DFT results

Task: estimate the CHGNet 0.3.0 (machine-learned potential) result for Sr₂ZrNbO₆ in I4/m (under biaxial strain of +2.4% in the (100) plane, other dimensions fixed).
Answer: energy relative to the unstrained structure 12.49 meV atom⁻¹ and direction-averaged in-plane stress σip (positive for tension) 5.683 GPa